DFT results

interstitial H near the Al2O3/Al0.25Ga0.75N(0001) interface (depth 0.9 Å in Al0.25Ga0.75N from interface 2 (N-polar (000-1) Al0.25Ga0.75N/Al2O3), q = +1: bonded to 1 N, q = -1: bonded to 2 Al) was studied in HSE06 hybrid DFT (remark: one site in one model), where its net spin moment (charge state +1) equals 0.00 μB, its length of the H atom's shortest bond, to N (charge state +1) equals 0.999 Å and its intrinsic atomic orbital (IAO) charge of the H atom (charge state +1) equals 0.26 e.
Within RPBE-D3(0) on r2SCAN+rVV10 geometries, a single nitrogen atom on a suspended graphene membrane with one six-membered ring removed and the 6 pore-rim atoms replaced by oxygen (at the transition state for permeation) (remark: bonds of the sheet break open; the spin state depends on the k-mesh) is found to have a net spin moment of 0.00 μB.
a Ga dangling bond (backed by two As and one O) with added Cl near the interface of Al2O3 on cation-terminated In0.5Ga0.5As(001) (0.3 Å into the In0.5Ga0.5As from interface 2, the lower cation-terminated (001) face of In0.5Ga0.5As against Al2O3) was studied in HSE06 hybrid DFT (remark: one site in one model), where its net spin moment (charge state -2) equals 0.00 μB, its length of the Cl atom's shortest bond, to Ga (charge state -2) equals 2.389 Å and its intrinsic atomic orbital (IAO) charge of the Cl atom (charge state -2) equals -0.27 e.
Within HSE06 hybrid DFT, a regular Hf atom (as a self-trapping site) near the interface of amorphous HfO2 on amorphous In3GaZn2O8 (layer: amorphous HfO2, distance from interface 2: 4.0 Å, bonded atoms: 5 O) (remark: one site in one model) is found to have a net spin moment (charge state 0) of 0.00 μB.
gallium vacancy in the vicinity of the interface between a pseudomorphic Al0.5Ga0.5N layer and GaN(0001) (GaN side of interface 1, the Ga-face (0001) of GaN facing Al0.5Ga0.5N, 3.6 Å in, 4 N neighbours) was studied in HSE06 hybrid DFT (remark: one site in one model; the defect moves or rebonds away from this site), where its net spin moment (charge state +4) equals 1 μB, its shortest distance across the vacancy, N-N (charge state +4) equals 1.43 Å and its largest Hirshfeld spin of one atom, on N (charge state +4) equals 0.41 μB.
Within HSE06 hybrid DFT, C on Ga's site with added H near the interface of Si3N4 on the polar faces of GaN (0.5 Å into the GaN from interface 1, the Ga face, (0001), of GaN against Si3N4) (remark: one site in one model) is found to have a net spin moment (charge state -1) of 1 μB and a largest Hirshfeld spin of one atom, on N (charge state -1) of 0.45 μB.
Within HSE06 hybrid DFT, C on Si's site near the interface of nitrided SiO2 on the polar faces of 4H-SiC (6.4 Å into the 4H-SiC from interface 2, the C face, (000-1), of 4H-SiC against nitrided SiO2, at a site bonded to 4 C) (remark: one site in one model) is found to have a net spin moment (charge state 0) of 0.00 μB, a length of the C atom's shortest bond, to C (charge state 0) of 1.652 Å and an intrinsic atomic orbital (IAO) charge of the C atom (charge state 0) of 0.10 e.
V_As near the interface of coherently strained In0.5Al0.5As on In0.5Ga0.5As(001) (z = 3.7 Å into In0.5Ga0.5As, with z = 0 at interface 1, site surrounded by 2 Ga and 2 In nearest neighbours) was studied in HSE06 hybrid DFT (remark: one site in one model), where its net spin moment (charge state 0) equals 1 μB, its shortest distance across the vacancy, In-In (charge state 0) equals 3.01 Å and its largest Hirshfeld spin of one atom, on Ga (charge state 0) equals 0.34 μB.
an isolated Ir atom dissolved in a-SiOₓ of composition x = 1.75 (q = 0, cell-to-cell mean) was studied in r2SCAN meta-GGA (remark: the glass is a bond-switching model), where its net spin moment (at the start of migration) equals 1 μB, its distance from Ir to its nearest atom (at the start of migration) equals 2.17 Å and its strain energy of the glass (at the start of migration) equals 3.64 eV.
a Si dangling bond (backed by two N and one O) with an added NH2 near the Si4O5N2/Si(001) interface (d_int = 4.1 Å (in a-Si4O5N2, from interface #1)) was studied in HSE06 hybrid DFT (remark: one site in one model; the passivant also bonds to other atoms), where its net spin moment (charge state 0) equals 0.00 μB.
a Ge dangling bond (backed by two Si and one Ge) with N in place of the Ge near the interface of SiO2 on relaxed Si0.5Ge0.5(001) (at a depth of 0.5 Å in the Si0.5Ge0.5 from interface 2) was studied in HSE06 hybrid DFT (remark: one site in one model), where its net spin moment (charge state -1) equals 1 μB, its length of the N atom's shortest bond, to Si (charge state -1) equals 1.654 Å, its intrinsic atomic orbital (IAO) charge of the N atom (charge state -1) equals -1.10 e and its largest Hirshfeld spin of one atom, on Ge (charge state -1) equals 0.42 μB.
interstitial hydrogen near the interface of amorphous SiO2 on (010) β-Ga2O3 (2.1 Å into the β-Ga2O3 from interface 2, bonded to 1 O at charge +1, bonded to 1 O at charge -1) was studied in HSE06 hybrid DFT (remark: one site in one model; the H stays a proton, with its electrons on the stack's own atoms), where its net spin moment (charge state -1) equals 0.00 μB, its length of the H atom's shortest bond, to O (charge state -1) equals 0.985 Å and its intrinsic atomic orbital (IAO) charge of the H atom (charge state -1) equals 0.38 e.
missing O atom with N added, near the boundary of amorphous HfO2 on amorphous SiO2 (d_int = 2.0 Å (in a-HfO2, from interface #1)) was studied in HSE06 hybrid DFT (remark: one site in one model), where its net spin moment (charge state +2) equals 1 μB, its length of the N atom's shortest bond, to O (charge state +2) equals 1.378 Å, its intrinsic atomic orbital (IAO) charge of the N atom (charge state +2) equals -0.34 e and its largest Hirshfeld spin of one atom, on N (charge state +2) equals 0.65 μB.
V_O + F near the SiO2/GaN(1-100) interface (d_int = 0.7 Å (in a-SiO2, from interface #1)) was studied in HSE06 hybrid DFT (remark: one site in one model), where its net spin moment (charge state 0) equals 1 μB, its length of the F atom's shortest bond, to Si (charge state 0) equals 1.647 Å, its intrinsic atomic orbital (IAO) charge of the F atom (charge state 0) equals -0.45 e and its largest Hirshfeld spin of one atom, on Ga (charge state 0) equals 0.28 μB.
a regular Hf atom (as a self-trapping site) near the interface of HfO2/nitrided SiO2 on Si(001) (interface 3 (2nd SiO2/HfO2) + 3.3 Å into a-HfO2, site with 5 bonded O) was studied in HSE06 hybrid DFT (remark: one site in one model), where its net spin moment (charge state 0) equals 0.00 μB.
Within HSE06 hybrid DFT, an O monovacancy near the interface of ZnO(11-20) capped with amorphous Al2O3 (layer: amorphous Al2O3, distance from interface 1: 1.7 Å, bonded atoms: 3 Al) (remark: one site in one model) is found to have a net spin moment (charge state +2) of 0.00 μB and a shortest distance across the vacancy, Al-Al (charge state +2) of 3.90 Å.
Within HSE06 hybrid DFT, V_In near the interface of coherently strained In0.5Ga0.5As on InP(001) (In0.5Ga0.5As side of interface 1, depth 8.1 Å, 4 As first neighbours) (remark: one site in one model) is found to have a net spin moment (charge state -2) of 1 μB, a shortest distance across the vacancy, As-As (charge state -2) of 3.52 Å and a largest Hirshfeld spin of one atom, on As (charge state -2) of 0.52 μB.
the V_O + 2H defect close to the orthorhombic Hf0.5Zr0.5O2(100)/amorphous SiO2 interface (d_int = 1.9 Å (in a-SiO2, from interface #1)) was studied in HSE06 hybrid DFT (remark: one site in one model), where its net spin moment (charge state +1) equals 1 μB and its largest Hirshfeld spin of one atom, on Zr (charge state +1) equals 0.69 μB.
an As vacancy in the interface region of Al2O3 on As-terminated GaAs(001) (d = 0.7 Å from interface 1 on the GaAs side, upper GaAs (001) face with As termination contacting Al2O3, 2×Al + 2×Ga coordination) was studied in HSE06 hybrid DFT (remark: one site in one model; the defect moves or rebonds away from this site), where its net spin moment (charge state 0) equals 1 μB, its shortest distance across the vacancy, Ga-Ga (charge state 0) equals 2.44 Å and its largest Hirshfeld spin of one atom, on Ga (charge state 0) equals 0.30 μB.
Pd adatom defect on a suspended 1T-HfSe2 monolayer was studied in HSE06 hybrid DFT (remark: such sites, shapes and spins missed their lab check), where its net spin moment (charge +2) equals 0.0 μB, its distance from the Pd atom to its nearest neighbour, Se (charge +2) equals 2.46 Å, its height of the Pd atom above the sheet's outer atomic plane (charge +2) equals 1.03 Å, its net spin moment (charge +1) equals 1 μB, its distance from the Pd atom to its nearest neighbour, Se (charge +1) equals 2.49 Å and its height of the Pd atom above the sheet's outer atomic plane (charge +1) equals 1.12 Å.
one B atom on free-standing monolayer 1H-MoS2 with two S vacancies, one in each face and as close as they can be (at the transition state for passing through) was studied in r2SCAN+rVV10 (remark: bonds of the sheet break open), where its net spin moment equals 1 μB.
Within HSE06 hybrid DFT, Al on Si's site with added H near the interface of SiO2 on Si(001) (3.6 Å into the Si from interface 1) (remark: one site in one model; the passivant doesn't stay bonded at the defect) is found to have a net spin moment (charge state -2) of 0.00 μB.
Within HSE06 hybrid DFT, interstitial H near the Al2O3/In-terminated InP(001) interface (0.7 Å into the amorphous Al2O3 from interface 2, the lower cation-terminated (001) face of InP against Al2O3, bonded to 1 O at charge +1, bonded to 1 In at charge -1) (remark: one site in one model; the H stays a proton, with its electrons on the stack's own atoms) is found to have a net spin moment (charge state 0) of 1 μB, a length of the H atom's shortest bond, to O (charge state 0) of 0.974 Å, an intrinsic atomic orbital (IAO) charge of the H atom (charge state 0) of 0.39 e and a largest Hirshfeld spin of one atom, on In (charge state 0) of 0.32 μB.
Within HSE06 hybrid DFT, interstitial H near the Ge(001)/Al2O3 interface (0.2 Å into the Ge from interface 1, the upper (001) face of Ge against Al2O3, bonded to 1 O at charge +1, bonded to 1 Ge at charge -1) (remark: one site in one model; its depth differs with its charge) is found to have a net spin moment (charge state +1) of 0.00 μB, a length of the H atom's shortest bond, to O (charge state +1) of 0.996 Å and an intrinsic atomic orbital (IAO) charge of the H atom (charge state +1) of 0.38 e.
Within HSE06 hybrid DFT, vacant O site near the boundary between Al2SiO5 and GaN(0001) (d = 3.7 Å into a-Al2SiO5 from interface 2 (GaN N face (000-1) / Al2SiO5), site bonded to 1×Al + 1×Si) (remark: one site in one model) is found to have a net spin moment (charge state 0) of 0.00 μB and a shortest distance across the vacancy, Si-Al (charge state 0) of 3.20 Å.
Within HSE06 hybrid DFT, a regular Si atom (as a self-trapping site) near the interface of amorphous SiO2 on amorphous InGaZnO4 (layer: amorphous InGaZnO4, distance from interface 2: 0.1 Å, bonded atoms: 4 O) (remark: one site in one model) is found to have a net spin moment (charge state 0) of 0.00 μB.
B on Si's site near the interface of SiO2 on Si0.75Ge0.25(001) strained to Si (layer: amorphous SiO2, distance from interface 1: 1.1 Å, bonded atoms: 4 O) was studied in HSE06 hybrid DFT (remark: one site in one model), where its net spin moment (charge state -1) equals 0.00 μB, its length of the B atom's shortest bond, to O (charge state -1) equals 1.454 Å and its intrinsic atomic orbital (IAO) charge of the B atom (charge state -1) equals 0.66 e.
Within rev-vdW-DF2 on r2SCAN+rVV10 geometries, one P atom on free-standing monolayer 1H-WSe2 lacking two Se atoms, one from each face and as near each other as possible (atom at the site where it lands) is found to have a net spin moment of 1 μB.
Within HSE06 hybrid DFT, missing In atom with 3 H atoms added, near the boundary of amorphous HfO2 on amorphous In2O3 (d_int = 3.0 Å (in a-In2O3, from interface #1)) (remark: one site in one model) is found to have a net spin moment (charge state +2) of 0.00 μB.
Within HSE06 hybrid DFT, V_O+NH near the interface of amorphous Al2O3 on amorphous InGaZnO4 (d_int = 1.5 Å (in a-InGaZnO4, from interface #1)) (remark: one site in one model; the passivant doesn't stay bonded at the defect) is found to have a net spin moment (charge state +5) of 1 μB and a largest Hirshfeld spin of one atom, on N (charge state +5) of 0.55 μB.
Within HSE06 hybrid DFT, an extra Cl atom at the dangling bond of a Si atom bound to three C atoms in the vicinity of the Al2O3/4H-SiC(0001) interface (0.9 Å inside 4H-SiC from interface 1, Al2O3/4H-SiC on the (0001) Si face) (remark: one site in one model) is found to have a net spin moment (charge state 0) of 0.00 μB, a length of the Cl atom's shortest bond, to Si (charge state 0) of 2.020 Å and an intrinsic atomic orbital (IAO) charge of the Cl atom (charge state 0) of -0.11 e.
Within HSE06 hybrid DFT, missing O atom with H added, near the boundary of amorphous HfO2 on amorphous Al2O3 (d_int = 0.9 Å (in a-Al2O3, from interface #1)) (remark: one site in one model) is found to have a net spin moment (charge state 0) of 1 μB, a length of the H atom's shortest bond, to Al (charge state 0) of 1.705 Å, an intrinsic atomic orbital (IAO) charge of the H atom (charge state 0) of -0.26 e and a largest Hirshfeld spin of one atom, on Hf (charge state 0) of 0.58 μB.